Aurivillius-phase strontium bismuth tantalum oxide in Cmc21, No. 36, Ca atom occupying a Bi lattice site
functional: r²SCAN
distance between Ca and its nearest neighbor O in the +1 charge state: 2.27 Å
displacement of Ca from the lattice site in charge state +1: 0.48 Å
distance between Ca and its nearest neighbor O in the -1 charge state: 2.32 Å
displacement of Ca from the lattice site in charge state -1: 0.01 Å

rhombohedral lead zirconate titanate 50/50 in R3m, No. 160, Ca atom occupying a Pb lattice site, site 3a, first coordination shell 9 × O, average site–O distance 2.77 Å
functional: r²SCAN
remark: this charge state isn't settled
distance between Ca and its nearest neighbor O in the +4 charge state: 2.40 Å
displacement of Ca from the lattice site in charge state +4: 0.25 Å
distance between Ca and its nearest neighbor O in the 0 charge state: 2.40 Å
displacement of Ca from the lattice site in charge state 0: 0.27 Å